Simulation summary

At the RPBE ΔSCF on r2SCAN+rVV10 geometries level, a surface Ta atom (bonded to H and 10 Ta, and to C and Ga of the adsorbate; 0.3 Å above the adsorbate-free surface's top heavy atom) beside the adsorbed product of the step GaMe3 → GaMe2* + Me* on bare (110)-oriented tantalum surface (areal coverage of 0.81 per square nanometer) (remark: its lab check passed, but had no case like this; the product may have lower forms) shows a Ta 4f7/2 binding energy (referenced to the Fermi level, calibrated to one measured line) of 22.25 eV and a binding energy offset of the tantalum 4f7/2 photoemission peak from the substrate's own peak of 0.68 eV.